Crystal; Space group; Functional; Formation energy [eV per atom]
RbAg2YCl6; R-3; r²SCAN+SOC; -1.78